Compound	Space group	Theory	Result
Y2CuAl3	P3m1	PBEsol	C33 98.49 GPa; C44 71.45 GPa; direction-averaged Drude plasma frequency 2.837 eV; intraband plasma frequency ω$_{p}$ (E ∥ ab) 3.235 eV; direction-averaged ρλ 26.17 10⁻¹⁶ Ω m²; in-plane ρλ product 21.49 10⁻¹⁶ Ω m²
YRh2PtB	P4/mmm	rev-vdW-DF2	C33 370.2 GPa; C44 56.31 GPa; Voigt-Reuss-Hill Poisson ratio ν$_{VRH}$ 0.318; polycrystalline longitudinal sound velocity 5.207 km s⁻¹; transverse sound velocity v$_{t}$ of the polycrystalline aggregate 2.691 km s⁻¹; Θ$_{D}$ (elastic) 364.1 K
ordered Ge$_{0.2}$Si$_{0.8}$C	I-4m2, no. 119	GFN1-xTB (tight binding)	C33 319.6 GPa; C44 167.4 GPa; Voigt-Reuss-Hill Poisson ratio ν$_{VRH}$ 0.226; hardness (Vickers, empirical estimate) 19.89 GPa; polycrystalline longitudinal sound velocity 10.24 km s⁻¹; transverse sound velocity v$_{t}$ of the polycrystalline aggregate 6.091 km s⁻¹
GaZnHf$_{4}$O$_{2}$	P-6m2, no. 187	PBEsol	C33 215.9 GPa; C44 75.19 GPa; Voigt-Reuss-Hill Poisson ratio ν$_{VRH}$ 0.329; polycrystalline longitudinal sound velocity 4.378 km s⁻¹; transverse sound velocity v$_{t}$ of the polycrystalline aggregate 2.212 km s⁻¹; Θ$_{D}$ (elastic) 298.5 K
Ta4FeCo	I422	HSE06	C33 399.2 GPa; C44 60.93 GPa; Voigt-Reuss-Hill Poisson ratio ν$_{VRH}$ 0.402; polycrystalline longitudinal sound velocity 4.469 km s⁻¹; transverse sound velocity v$_{t}$ of the polycrystalline aggregate 1.812 km s⁻¹; Θ$_{D}$ (elastic) 246.0 K
Ir$_{5}$Ag$_{2}$	I4/mmm, no. 139	PBEsol	C33 337.3 GPa; C44 116.7 GPa; Voigt-Reuss-Hill Poisson ratio ν$_{VRH}$ 0.288; polycrystalline longitudinal sound velocity 4.759 km s⁻¹; transverse sound velocity v$_{t}$ of the polycrystalline aggregate 2.598 km s⁻¹; Θ$_{D}$ (elastic) 351.8 K
CuV$_{2}$Si	P4/mmm, no. 123	PBEsol	C33 327.8 GPa; C44 140.3 GPa; direction-averaged Drude plasma frequency 4.808 eV; intraband plasma frequency ω$_{p}$ (E ∥ ab) 5.063 eV; intraband plasma frequency ω$_{p}$ (E ∥ c) 4.252 eV; direction-averaged ρλ 10.04 10⁻¹⁶ Ω m²
GaSbNP	P3m1, no. 156	PBEsol	C33 111.6 GPa; C44 17.03 GPa; Voigt-Reuss-Hill Poisson ratio ν$_{VRH}$ 0.331; polycrystalline longitudinal sound velocity 4.332 km s⁻¹; transverse sound velocity v$_{t}$ of the polycrystalline aggregate 2.179 km s⁻¹; Θ$_{D}$ (elastic) 274.3 K